First-principles data

orthorhombic Ag1 Cu5 Pt4 (Pmmm) / DFT-r2SCAN / CIELAB lightness L*: 82 / CIELAB a*: 0.00 / CIE 1976 b* coordinate: 5 / chroma (C*<sub>ab</sub>): 5
Y2Ni4ZnAs3 (P-4m2) / DFT-r2SCAN / CIELAB lightness L*: 72 / CIELAB a*: -1 / CIE 1976 b* coordinate: 2 / chroma (C*<sub>ab</sub>): 2
orthorhombic Hf2 Rh1 Ru1 (Pmma) / DFT-r2SCAN / CIELAB lightness L*: 71 / CIELAB a*: 2 / CIE 1976 b* coordinate: 5 / chroma (C*<sub>ab</sub>): 6
rhombohedral Ga1 Ni2 Rh1 Sc4 (R-3m) / DFT-r2SCAN / CIELAB lightness L*: 69 / CIELAB a*: 2 / CIE 1976 b* coordinate: 0.00 / chroma (C*<sub>ab</sub>): 2
TiFeCuAl (F-43m) / DFT-r2SCAN / CIELAB lightness L*: 74 / CIELAB a*: 0.00 / CIE 1976 b* coordinate: -2 / chroma (C*<sub>ab</sub>): 2
MgAg2Zn (Imm2) / DFT-r2SCAN / CIELAB lightness L*: 88 / CIELAB a*: 4 / CIE 1976 b* coordinate: -4 / chroma (C*<sub>ab</sub>): 6
hexagonal Co2 Zn3 Zr3 (P-62m) / DFT-r2SCAN / CIELAB lightness L*: 80 / CIELAB a*: -2 / CIE 1976 b* coordinate: 3 / chroma (C*<sub>ab</sub>): 4
rhombohedral Cu3 Pt5 (R-3m) / DFT-r2SCAN / CIELAB lightness L*: 87 / CIELAB a*: 1 / CIE 1976 b* coordinate: 5 / chroma (C*<sub>ab</sub>): 5
tetragonal La2 Mg1 Pd4 Si3 (P-4m2) / DFT-r2SCAN / CIELAB lightness L*: 75 / CIELAB a*: -1 / CIE 1976 b* coordinate: 5 / chroma (C*<sub>ab</sub>): 5
Ti2MnCo3 (Cmmm) / DFT-r2SCAN / CIELAB lightness L*: 78 / CIELAB a*: -2 / CIE 1976 b* coordinate: -3 / chroma (C*<sub>ab</sub>): 3
MgIn5 (Cmmm) / DFT-r2SCAN / CIELAB lightness L*: 96 / CIELAB a*: 0.00 / CIE 1976 b* coordinate: 0.00 / chroma (C*<sub>ab</sub>): 0.00
La2Pd5Ga (I4mm) / DFT-r2SCAN / CIELAB lightness L*: 75 / CIELAB a*: 2 / CIE 1976 b* coordinate: 7 / chroma (C*<sub>ab</sub>): 7
Ca3Zn3Al8 (Immm) / DFT-r2SCAN / CIELAB lightness L*: 84 / CIELAB a*: 0.00 / CIE 1976 b* coordinate: -3 / chroma (C*<sub>ab</sub>): 3
orthorhombic Ca3 Si4 Zn4 (Immm) / DFT-r2SCAN / CIELAB lightness L*: 72 / CIELAB a*: -1 / CIE 1976 b* coordinate: -6 / chroma (C*<sub>ab</sub>): 6
CaNiPaS4 (P21/m) / DFT-r2SCAN / CIELAB lightness L*: 64 / CIELAB a*: 2 / CIE 1976 b* coordinate: 8 / chroma (C*<sub>ab</sub>): 9
monoclinic C2 Hf1 Zr2 (C2/c) / DFT-r2SCAN / CIELAB lightness L*: 72 / CIELAB a*: 2 / CIE 1976 b* coordinate: 9 / chroma (C*<sub>ab</sub>): 9
orthorhombic Ca2 Cu3 In1 (Fmmm) / DFT-r2SCAN / CIELAB lightness L*: 84 / CIELAB a*: -1 / CIE 1976 b* coordinate: 5 / chroma (C*<sub>ab</sub>): 5
tetragonal Au2 In6 Sr1 (P4/mmm) / DFT-r2SCAN / CIELAB lightness L*: 92 / CIELAB a*: 0.00 / CIE 1976 b* coordinate: 1 / chroma (C*<sub>ab</sub>): 1
Zr4Ag3Au (P4mm) / DFT-r2SCAN / CIELAB lightness L*: 80 / CIELAB a*: 1 / CIE 1976 b* coordinate: -6 / chroma (C*<sub>ab</sub>): 6
tetragonal C1 Ru2 Sr1 Zn2 (P4/mmm) / DFT-r2SCAN / CIELAB lightness L*: 73 / CIELAB a*: 1 / CIE 1976 b* coordinate: -3 / chroma (C*<sub>ab</sub>): 3
monoclinic As4 Se1 Sn5 (C2/m) / DFT-r2SCAN / CIELAB lightness L*: 87 / CIELAB a*: -1 / CIE 1976 b* coordinate: 0.00 / chroma (C*<sub>ab</sub>): 1
orthorhombic Ga1 Mg2 Zn1 (Amm2) / DFT-r2SCAN / CIELAB lightness L*: 89 / CIELAB a*: 1 / CIE 1976 b* coordinate: -3 / chroma (C*<sub>ab</sub>): 3
cubic Pd1 Pt1 Rh1 Sn1 (F-43m) / DFT-r2SCAN / CIELAB lightness L*: 79 / CIELAB a*: -3 / CIE 1976 b* coordinate: 6 / chroma (C*<sub>ab</sub>): 6
tetragonal Bi1 Ca5 Ir2 (I4/mcm) / DFT-r2SCAN / CIELAB lightness L*: 66 / CIELAB a*: 4 / CIE 1976 b* coordinate: -6 / chroma (C*<sub>ab</sub>): 7